cubic ScPd$_{3}$(111)/rhombohedral ZnPtF$_{6}$(01-12) | r2SCAN+rVV10 (remark: this method failed a lab check: work of separation) | work of separation: 2.44 J/m²
Im-3m V(100) on I4/mcm Zr2Ni(211) | r2SCAN+rVV10 | work of separation: 4.20 J/m² | shortest distance across: 2.29 Å | contact potential: -0.114 eV
fcc Au(111)/hexagonal Ru$_{2}$B$_{3}$(10-11) | r2SCAN+rVV10 | work of separation: 3.16 J/m² | shortest distance across: 2.15 Å | contact potential: -0.246 eV
P21/c Ag2SiS3(10-1) on P63/mmc MoS2(0001) | r2SCAN+rVV10 | work of separation: 0.241 J/m² | shortest distance across: 2.83 Å | interface dipole: 0.254 eV
cubic CoAl(110)/cubic LaS(100) | r2SCAN+rVV10 | work of separation: 2.15 J/m² | shortest distance across: 2.69 Å | contact potential: 2.95 eV
P4/nmm Ta2Se(001) on Fm-3m TaN(100), fit 2 | r2SCAN+rVV10 | work of separation: 0.848 J/m² | shortest distance across: 2.86 Å | contact potential: 0.535 eV
Pnma P2O5(100) on I-42d AgGaTe2(110) | r2SCAN+rVV10 | work of separation: 0.129 J/m² | shortest distance across: 3.07 Å | interface dipole: -0.0247 eV
tetragonal PrOCl(001)/cubic Ge(100), coincidence cell 2 | r2SCAN+rVV10 | work of separation: 0.383 J/m² | shortest distance across: 2.68 Å | interface dipole: -0.0615 eV
AlAs(110) (F-43m) grown on Cs2PtCl6(110) (Fm-3m) | r2SCAN+rVV10 | work of separation: 0.301 J/m² | shortest distance across: 2.27 Å | interface dipole: -0.726 eV
TiO$_{2}$(101) [I4$_{1}$/amd]/orthorhombic OsP$_{2}$(010), coincidence cell 2 | r2SCAN+rVV10 | work of separation: 0.898 J/m² | shortest distance across: 1.59 Å | interface dipole: 0.325 eV
tetragonal Mo$_{2}$B(001)/tetragonal W$_{2}$B(001) | r2SCAN+rVV10 | work of separation: 7.15 J/m² | shortest distance across: 2.15 Å | contact potential: 0.00783 eV
cubic TiPtGe(110)/cubic BaSnO$_{3}$(110) | r2SCAN+rVV10 | work of separation: 3.09 J/m² | shortest distance across: 1.77 Å | interface dipole: -0.0501 eV